Calculated properties

In experiments on Ag2GeS3 (orthorhombic, Cmc21), the density is 4.828 g/cm³ (calculated from lattice parameters, X-ray). Within DFT-r2SCAN, Ag2GeS3 (P21/c, No. 14) is found to have a mass per unit volume of 4.79 g/cc, an energy above the convex hull of competing phases of 11 meV atom⁻¹ and a cohesive energy of the solid of 3.37 eV per atom.
Experiment gives LaBO3 (high-temperature monoclinic, P21/m) a density of 5.06 g/cm³ (directly measured density). Within DFT-r2SCAN, orthorhombic lanthanum orthoborate is found to have a mass per unit volume of 5.30 g/cc, an energy above the convex hull of competing phases of -69 meV atom⁻¹ and a cohesive energy of the solid of 7.07 eV per atom.
MnNbCl6 (P-31c, No. 163) was studied in r²SCAN+U, where its mass per unit volume equals 2.77 g/cc and its energy above the convex hull of competing phases equals 33 meV atom⁻¹.
As measured, Mg2GeO4 (Pnma) has a density of 4.04 g/cm³ (olivine). Mg2GeO4 (Pnma) was studied in DFT-r2SCAN, where its mass per unit volume equals 4.04 g/cc, its energy above the convex hull of competing phases equals 18 meV atom⁻¹ and its cohesive energy of the solid equals 5.22 eV per atom.
Measurements on MnSb2O4 (P42/mbc) find a density of 5.31 g/cm³ (Pb3O4 type, X-ray density). Within r²SCAN+U, schafarzikite-type MnSb2O4 is found to have a mass per unit volume of 5.22 g/cc and an energy above the convex hull of competing phases of -34 meV atom⁻¹.
LiTbSe2 (R-3m, No. 166) was studied in DFT-r2SCAN, where its mass per unit volume equals 5.76 g/cc and its energy above the convex hull of competing phases equals -50 meV atom⁻¹.
LuHf4N5 (I4/m, No. 87) was studied in DFT-r2SCAN, where its mass per unit volume equals 13.46 g/cc, its energy above the convex hull of competing phases equals 31 meV atom⁻¹, its cohesive energy of the solid equals 7.30 eV per atom and its density of states at the Fermi energy equals 0.27 per eV per atom.
Li3YIn4 (R-3m, No. 166) was studied in DFT-r2SCAN, where its mass per unit volume equals 5.51 g/cc, its energy above the convex hull of competing phases equals 51 meV atom⁻¹, its cohesive energy of the solid equals 2.71 eV per atom and its density of states at the Fermi energy equals 0.38 per eV per atom.
Within DFT-r2SCAN, Fe4CoAl2 (I4/mmm, No. 139) is found to have a mass per unit volume of 6.71 g/cc, an energy above the convex hull of competing phases of 59 meV atom⁻¹, a cohesive energy of the solid of 4.58 eV per atom and a density of states at the Fermi energy of 0.58 per eV per atom.
Li3Ba2TaN4 (C2/c, No. 15) was studied in DFT-r2SCAN, where its mass per unit volume equals 5.73 g/cc, its energy above the convex hull of competing phases equals -9 meV atom⁻¹ and its cohesive energy of the solid equals 4.62 eV per atom.
MgCd2(PO4)2 (P-1, No. 2) was studied in r²SCAN+U, where its mass per unit volume equals 4.36 g/cc and its energy above the convex hull of competing phases equals 31 meV atom⁻¹.
Experimentally, Al6C3N2 (R-3m) has a density of 3.076 g/cm³ (X-ray density, X-ray diffraction). Within DFT-r2SCAN, Al6C3N2 (R-3m, No. 166) is found to have a mass per unit volume of 3.15 g/cc, an energy above the convex hull of competing phases of 58 meV atom⁻¹ and a cohesive energy of the solid of 5.58 eV per atom.
Measurements on Cu2ZnSiTe4 (tetragonal) find a density of 5.795 g/cm³ (from X-ray cell). kesterite-type Cu2ZnSiTe4 was studied in DFT-r2SCAN, where its mass per unit volume equals 5.71 g/cc and its cohesive energy of the solid equals 3.11 eV per atom.
Sc3Zr2N4 (R-3m, No. 166) was studied in DFT-r2SCAN, where its mass per unit volume equals 5.23 g/cc, its energy above the convex hull of competing phases equals 60 meV atom⁻¹, its cohesive energy of the solid equals 6.59 eV per atom and its density of states at the Fermi energy equals 0.32 per eV per atom.
SrMgCu10 (Pmmm, No. 47) was studied in DFT-r2SCAN, where its mass per unit volume equals 7.09 g/cc, its energy above the convex hull of competing phases equals 29 meV atom⁻¹, its cohesive energy of the solid equals 3.57 eV per atom and its density of states at the Fermi energy equals 0.30 per eV per atom.
InSbSe4 (P2/m, No. 10) was studied in optB86b-vdW, where its mass per unit volume equals 6.14 g/cc, its energy above the convex hull of competing phases equals 82 meV atom⁻¹ and its density of states at the Fermi energy equals 0.58 per eV per atom.
Within r²SCAN+rVV10, CdAlSbS (Pmn21) is found to have a mass per unit volume of 4.54 g/cc, an energy above the convex hull of competing phases of 37 meV atom⁻¹ and a cohesive energy of the solid of 3.29 eV per atom.
ScNb2C3 (P-3m1) was studied in DFT-r2SCAN, where its mass per unit volume equals 6.37 g/cc, its energy above the convex hull of competing phases equals 7 meV atom⁻¹, its cohesive energy of the solid equals 7.35 eV per atom and its density of states at the Fermi energy equals 0.28 per eV per atom.
As measured, BaTi2O5 (C2) has a density of 5.2 g/cm³ (monoclinic, single crystal). Within DFT-r2SCAN, BaTi2O5 (C2) is found to have a mass per unit volume of 5.09 g/cc, an energy above the convex hull of competing phases of 5 meV atom⁻¹ and a cohesive energy of the solid of 6.59 eV per atom.
Mn3FeS6 (R-3, No. 148) was studied in DFT-r2SCAN, where its mass per unit volume equals 3.88 g/cc, its energy above the convex hull of competing phases equals 53 meV atom⁻¹, its cohesive energy of the solid equals 4.00 eV per atom and its density of states at the Fermi energy equals 0.31 per eV per atom.
Ni9SiSb2 (R-3m, No. 166) was studied in DFT-r2SCAN, where its mass per unit volume equals 9.31 g/cc, its energy above the convex hull of competing phases equals 73 meV atom⁻¹, its cohesive energy of the solid equals 4.46 eV per atom and its density of states at the Fermi energy equals 0.50 per eV per atom.
Within DFT-r2SCAN, BaPdGa (P213, No. 198) is found to have a mass per unit volume of 6.36 g/cc, an energy above the convex hull of competing phases of -33 meV atom⁻¹, a cohesive energy of the solid of 3.70 eV per atom and a density of states at the Fermi energy of 0.64 per eV per atom.
In2Ti5N3 (R-3m, No. 166) was studied in DFT-r2SCAN, where its mass per unit volume equals 6.37 g/cc, its energy above the convex hull of competing phases equals 12 meV atom⁻¹, its cohesive energy of the solid equals 5.61 eV per atom and its density of states at the Fermi energy equals 0.59 per eV per atom.
Rb3GdBr6 (C2/c, No. 15) was studied in DFT-r2SCAN, where its mass per unit volume equals 3.88 g/cc, its energy above the convex hull of competing phases equals -9 meV atom⁻¹ and its cohesive energy of the solid equals 3.52 eV per atom.
ScTiN2 (R-3m, No. 166) was studied in DFT-r2SCAN, where its mass per unit volume equals 4.87 g/cc, its energy above the convex hull of competing phases equals -1 meV atom⁻¹ and its cohesive energy of the solid equals 6.64 eV per atom.
HfZn (Pm-3m, No. 221) was studied in DFT-r2SCAN, where its mass per unit volume equals 11.48 g/cc, its energy above the convex hull of competing phases equals 11 meV atom⁻¹, its cohesive energy of the solid equals 4.15 eV per atom and its density of states at the Fermi energy equals 0.23 per eV per atom.
Within DFT-r2SCAN, Ca2Pd2Ga (C2/c, No. 15) is found to have a mass per unit volume of 5.65 g/cc, an energy above the convex hull of competing phases of -36 meV atom⁻¹, a cohesive energy of the solid of 3.84 eV per atom and a density of states at the Fermi energy of 0.23 per eV per atom.
CaMnSnO4 (Imma, No. 74) was studied in r²SCAN+U, where its mass per unit volume equals 4.81 g/cc and its energy above the convex hull of competing phases equals 52 meV atom⁻¹.
Within r²SCAN+rVV10, Cu2MgIn2S5 (Cm, No. 8) is found to have a mass per unit volume of 4.23 g/cc, an energy above the convex hull of competing phases of 30 meV atom⁻¹ and a cohesive energy of the solid of 3.89 eV per atom.
Ba3AsP2 (P-62m) was studied in r²SCAN+rVV10, where its mass per unit volume equals 4.46 g/cc, its energy above the convex hull of competing phases equals 24 meV atom⁻¹ and its cohesive energy of the solid equals 4.06 eV per atom.
Within DFT-r2SCAN, SrPdCu (Pnma) is found to have a mass per unit volume of 6.74 g/cc, an energy above the convex hull of competing phases of 66 meV atom⁻¹, a cohesive energy of the solid of 3.60 eV per atom and a density of states at the Fermi energy of 0.35 per eV per atom.
Within DFT-r2SCAN, ZnBeSe2 (I-42d, No. 122) is found to have a mass per unit volume of 4.87 g/cc, an energy above the convex hull of competing phases of 10 meV atom⁻¹ and a cohesive energy of the solid of 3.47 eV per atom.